First-principles data

[HSE12] MgZrIrCo in F-43m, (110)-plane biaxial strain: +1.5%: computed electronic band gap = 0.00 eV
[PET-MAD-S 1.6 (machine-learned potential)] Ga4AlP2BiSb2 in Cm: formation energy from the elements = -0.27 eV per atom